Computed values

| Compound | Space group | System | Functional | Remark | Result |
|---|---|---|---|---|---|
| SnGe2C | P3m1 | - | vdW-DF | without LO-TO splitting | highest-frequency Γ mode without LO–TO splitting 604 1/cm |
| Bi2NbO6 | No. 61 | under 20 GPa pressure | LDA | - | electronic DOS in a window of about ±0.4 eV centered on the Fermi energy 0.344 states/eV per atom |
| YGa2AlN4 | Pm | -0.8% biaxial strain in the (001) plane | HSE06@PBE | - | calculated energy gap 2.55 eV |
| ordered HgS0.5Te0.5 | No. 160 | - | RPBE | - | calculated energy gap 0.00 eV |